{"formula": "boron nitride", "sg": "F-43m, #216", "case": "(V_B–C_B) defect complex, charge -1, Cs symmetry", "xc": "PBEsol at r2SCAN's lattice", "shortest C–N bond length at the defect [Å]": 1.398}